Ca on Ga's site with added H near the interface of Si3N4 on the polar faces of GaN, 3.0 Å into the GaN from interface 1, the Ga face, (0001), of GaN against Si3N4
functional: r2SCAN
remark: one site in one model; its depth differs with its charge; this method missed its lab check
N-H bond distance, charge state 0: 1.024 Å
harmonic ν(N-H) at charge state 0: 3372 cm⁻¹
anharmonic N-H stretch LVM frequency, charge state 0: 3212 cm⁻¹
harmonic N-D stretching-mode wavenumber in the 0 charge state: 2464 cm⁻¹
anharmonic N-D stretching frequency, charge state 0: 2378 cm⁻¹